| formula | space group | functional | remark | result |
|---|---|---|---|---|
| Ca2AgAl6 | C2/m | r²SCAN | - | (ρλ)_max (worst transport axis) 19.5 ×10⁻¹⁶ Ω m² |
| Sr2PtAgZn6 | C2/m | r²SCAN | - | Fermi-level density of states 0.48 per eV per atom |
| MnSn | P6/mmm | r²SCAN | - | color coordinate L* 79; a* value -1; b* (CIELAB color) 6; chroma C* 6 |
| CoNi2Pt | Pmm2 | r²SCAN | - | reflectance at 450 nm 67 %; reflectance at 550 nm 68 %; reflectance at 633 nm 68 %; reflectance at 650 nm 68 % |
| BaCu2 | I41/amd | r²SCAN | - | average Ba Bader charge 1.18 e; average Cu Bader charge -0.59 e |
| SrPd2Al3 | P6/mmm | r²SCAN | - | absorptive part of the interband relative permittivity at 0.5 eV 98; absorptive part of the interband relative permittivity at 0.75 eV 59; absorptive part of the interband relative permittivity at 1 eV 35; absorptive part of the interband relative permittivity at 1.25 eV 25; absorptive part of the interband relative permittivity at 1.5 eV 18; absorptive part of the interband relative permittivity at 2 eV 11 |
| La3AgAl | C2/m | r²SCAN | - | (ρλ)_max (worst transport axis) 32.0 ×10⁻¹⁶ Ω m²; spin polarization of the current 10 % |
| La4ZrAs5 | I4 | r2SCAN+rVV10 | - | n(La 5d) per atom summed over filled states 2.0; n(La 4f) per atom summed over filled states 0.2; centre of gravity of the occupied La 4f states with respect to the Fermi energy -1.94 eV; n(Zr 4d) per atom summed over filled states 2.7; centre of gravity of the occupied Zr 4d states with respect to the Fermi energy -2.68 eV; n(As 4s) per atom summed over filled states 1.5 |
| C4H4O3N2 | P-1 | r2SCAN+rVV10 | - | energy above the ground-state hull 127 meV per atom; E_coh 5.06 eV atom⁻¹; crystal density 1.90 g/cm3 |
| Au2SiTe3 | Cc | r2SCAN with spin–orbit coupling | - | spin splitting of the valence band 110 meV; SOC-induced conduction-band spin splitting 120 meV |
| Fr3SiTe3 | C2/m | r2SCAN+rVV10 | - | distance between nearest silicon atoms 2.45 angstrom; Si–Te nearest-neighbor distance 2.53 angstrom; Fr–Te nearest-neighbor distance 3.75 angstrom |
| CaAgAu4In2 | R-3m | r²SCAN | - | bulk modulus 59 GPa |
| PdCuAuIn | F-43m | r²SCAN | - | average volume per atom 16 Å³/atom |
| Sr2Pt4Ge3Bi | P-4m2 | r²SCAN | - | absorptive part of the interband relative permittivity at 0.5 eV 50; absorptive part of the interband relative permittivity at 0.75 eV 46; absorptive part of the interband relative permittivity at 1 eV 36; absorptive part of the interband relative permittivity at 1.25 eV 23; absorptive part of the interband relative permittivity at 1.5 eV 18; absorptive part of the interband relative permittivity at 2 eV 15 |
| Cd2Mn(PO4)2 | P-1 | r2SCAN+U | - | site-resolved magnetic moment (Mn) 4.22 Bohr magnetons |
| Cs2SiPo3 | C2/m | r2SCAN+rVV10 | - | average Cs Bader charge 0.76 e; average Si Bader charge 0.49 e; average Po Bader charge -0.67 e |
| Nb4VB6 | Cmmm | r²SCAN | - | partial DOS of Nb 4d states at E_F per eV and Nb atom 0.49; partial DOS of V 3d states at E_F per eV and V atom 1.17; partial DOS of B 2p states at E_F per eV and B atom 0.061 |
| LaZrTaN3 | P21/m | r²SCAN | - | average La Bader charge 1.63 e; average Zr Bader charge 2.03 e; average Ta Bader charge 1.76 e; average N Bader charge -1.81 e |
| Be3Fe4Si3O12Se | P2 | HSE06 | - | computed electronic band gap 3.7 eV |
| C16H14AuI3N2S4 | P21/m | r2SCAN+rVV10 | - | computed electronic band gap 1.8 eV |
| Ag5Al3 | P1 | r²SCAN | - | average volume per atom 16 Å³/atom |
| RbBaPO4 | Pnma | r²SCAN | - | effective mass of electrons along the crystallographic b axis 0.44 m₀; electron effective mass along [001] 0.47 m₀; electron effective mass m_e* along the a direction 0.57 m₀ |
| TbFe(CN)6·4H2O | Cmcm | r2SCAN+rVV10 shifted to the HSE06 gap | 4f levels left out | threshold energy for direct absorption of 1 per micrometer 3.10 eV; computed absorption onset energy minus bandgap 0.21 eV; threshold energy for direct absorption of 10 per micrometer 4.63 eV; direct optical absorption coefficient α at λ = 589 nm 0.00 per μm; ideal solar conversion efficiency of a 0.5 micron thick PV cell without phonon-assisted absorption 1.6 % |
| Cs5In(P2Se6)2 | P42/m | HSE06 | - | computed minimum direct energy gap 2.10 eV; computed band gap with SOC 2.09 eV |